Computed values

r²SCAN with semicore states run on amorphous In-Ga-Zn-O (In:Ga:Zn = 1:3:2), Zn atom (bonded to 5 O at 1.99 to 2.28 Å), pristine structure from quench run 1 (remark: such values missed their lab check; a learned potential made the glass; the sign means little, as η is near 1) finished: electric quadrupole interaction constant C_Q(⁶⁷Zn) = 19.6 MHz
r²SCAN-D4/SMD//B3LYP-D4 with 12 explicit outer waters run on reaction [Rh(OH)(H2O)5]²⁺ ⇌ [Rh(OH)2(H2O)4]⁺ + H⁺ in aqueous solution (remark: the same calculation in ωB97M-V/SMD missed its lab check; the method's mean absolute error on like measurements is 2.6 log units) finished: −log₁₀ Ka (T = 25 °C) = 2.4
r²SCAN run on InGaZnO4 (amorphous, low density, 5.24 g/cm³), Zn atom (bonded to 3 O; to 4 O without the defect; 2.34 Å from the defect) at an O vacancy holding one H (charge +1; as H on metal; the missing O was bonded to 1 In, 1 Ga and 1 Zn; nearest metals Ga at 1.5 Å, Zn at 2.4 Å, In at 3.3 Å, Zn at 3.4 Å and Zn at 3.4 Å) (remark: not checked against measurements; a learned potential made the glass; without the cell's charged background, about 0.2 eV higher per unit of positive charge; with the core hole its sign may differ) finished: initial-state ΔBE(Zn 1s) vs. the Zn mean in the defect-free film = 0.65 eV, Zn 1s BE shift (initial state only, same atom, defective minus pristine) = 0.94 eV
PBE0-D3(BJ)//ωB97X-D3(BJ) run on CoI → Co + I (gas phase) (remark: not checked against measurements; includes a large, rough spin-orbit shift) finished: BDE at 0 K = 2.78 eV
r²SCAN+rVV10//rev-vdW-DF2 run on HN(CH3)2* dissociation to N(CH3)2* + H* on Si-terminated RhSi(011), a MnP-type structure indexed with b < a < c (remark: the same calculation in rev-vdW-DF2 missed its lab check) finished: intrinsic activation energy of the surface step, from the adsorbed reactant = 0.92 eV, saddle-point energy with respect to the gaseous reactant = -0.87 eV
ωB97M-V//r²SCAN+rVV10 run on Si0.5Ge0.5(100)-2×1 surface with one hydrogen atom bonded to each end of every dimer, reaction Ge-H* + HfCl4 → Ge-Cl* + HfHCl3, simulation cell cross-section 1.22 nm² (remark: r2SCAN+rVV10 missed its lab check on barriers; one random arrangement of the alloy) finished: activation barrier from the adsorbed state = 1.35 eV, transition-state energy referenced to the reactants at infinite separation = 0.72 eV
r²SCAN+rVV10 run on a 2-atom W cluster on fluorinated α-Al2O3(0001), with 15.3 bridging F per nm², lowest form found, unreacted with the surface (remark: this method missed its lab check; the flat form isn't level) finished: average adatom–adatom binding energy per atom of the cluster, isolated-adatom reference (positive = attractive) = 1.88 eV, detachment energy of one atom to an isolated adatom = 3.76 eV, energy per atom above the bulk-metal reference = 6.31 eV, average binding energy per atom of the supported cluster, free-atom reference (positive = bound) = 2.05 eV
r²SCAN+rVV10 run on 4H-SiC(000-1) with all other surface sites terminated by H, reaction H(g) + SiH3* → SiH2* + H2(g) (abstraction by a radical) at a surface C atom, with H bonded to a neighboring C, cell area 0.98 nm² (remark: the saddle may be that of another motion) finished: H-H distance at the transition state (a bond that the reaction forms) = 2.29 Å, TS bond length of the scissile Si-H bond = 1.49 Å